Calculated properties

Na2CuInP2 (P-4m2), (001) surface, 7.1 Å film; DFT (PBE); E_vac − E_VBM 2.23 eV
CdSn2Te3 (P-3m1), (10-10) surface, 15.5 Å film; WC; E_vac − E_VBM 4.54 eV
potassium nitrate-IV(0 1 0), 10.6 Å slab; PBEsol+D3; E_vac − E_VBM 5.84 eV
MgZn3S2Se2 (P3m1), (11-20) surface, 5.9 Å film; DFT (PBEsol); E_vac − E_VBM 6.01 eV